With RPBE ΔSCF on r2SCAN+rVV10 geometries, we obtain for a surface Ir atom (bonded to 9 Ir, and to C and Co of the adsorbate; 0.1 Å above the adsorbate-free surface's top heavy atom) beside intact adsorbed CoCp2 on bare Ir(111) (coverage 0.98 per nm²) (remark: its lab check passed, but had no case like this; partly dissociated, with a bond stretched by over 18%; may be in another magnetic state) an EB(Ir 4f7/2) (EF = 0, calibrated to one experimental line) of 60.45 eV and an Ir 4f7/2 relative binding energy (substrate line set to zero) of -0.36 eV.